Hf2InN (P6_3/mmc), +1% biaxial strain in the (11-20) plane
functional: HSE06
lowest zone-center optical phonon frequency (negative if imaginary): 49.56 cm-1

AlAsB3Sb3 (Cm)
functional: PET-OMat-S (machine-learned potential)
Hill shear modulus: 55.79 GPa
VRH-averaged elastic modulus E: 136.7 GPa
maximum phonon frequency at Γ (simulation cell): 592.9 cm-1
energy of mixing ΔE_mix (reference states: AlB3As4 and AlB3Sb4, both in space group Cm): 11.35 meV per atom
ν (Hill average): 0.225
HV (empirical estimate): 8.424 GPa

Mg4Te5Zn (R3m)
functional: HSE06
calculated minimum direct band gap: 2.510 eV

CoCu (Pm-3m)
functional: RPA@PBEsol
remark: doubtful: it includes the strain energy of another functional's geometry
formation energy from the elements: 0.23 eV per atom

CdKLiO2 (P3m1)
functional: PET-MAD-S 1.6 (machine-learned potential)
remark: without LO-TO splitting
highest optical phonon frequency at Γ: 506 cm-1

AuO8RbSSe (P1)
functional: r²SCAN
remark: doubtful: two programs disagree under PBEsol
b lattice parameter: 5.149 Å

Cu6SnMoSe4S4 (Imm2)
functional: r²SCAN+rVV10
harmonic average of the effective mass of holes over crystal directions: 0.378 m_0

FeO (Cmcm)
functional: MACE-MPA-0 (machine-learned potential)
remark: doubtful
maximum phonon frequency at Γ (simulation cell): 410.1 cm-1

Li2GaBSe4 (I-4)
functional: r²SCAN
mean atomic volume: 20.6 Å³/atom

HfTe6Ti2 (P-31m), -2% biaxial strain in the (0001) plane
functional: LDA
density of states N(E) averaged over approximately EF ± 0.2 eV: 0.484 states/eV per atom

BeSe2Zn (I-42d)
functional: GGA-PBEsol
formation energy from the elements: -0.73 eV per atom

GeTa2 (I4/mmm)
functional: SOGGA
mean atomic volume: 16.6 Å³/atom